DFT results

δ-TiH2
functional: LDA
D(E) averaged from about 0.2 eV below to about 0.2 eV above EF: 0.555 states/eV per atom
mean carrier speed at the Fermi energy: 1.974 10⁵ m/s

tetragonal ZnCu3Ni4 (I4/mmm), -2.4% (100) biaxial strain
functional: r²SCAN
remark: doubtful: the average over energy may be far from the value at the Fermi level itself, and can even change the other way
D(E) averaged from about 0.2 eV below to about 0.2 eV above EF: 1.073 states/eV per atom